We ran SevenNet-l3i5 (machine-learned potential) on IrMgNbNi [F-43m, cubic] and found that its V/N is 15.0 Å^3/atom.
When GeSi7W4 [Imm2, orthorhombic] is calculated with r²SCAN, the calculated band gap E_g is 0.00 eV.